rubidium lithium phosphide Rb2LiP in #63 / LAK / heat of formation -0.47 eV atom⁻¹
BeAl2C2 in P63/mmc / PBE / heat of formation -0.01 eV atom⁻¹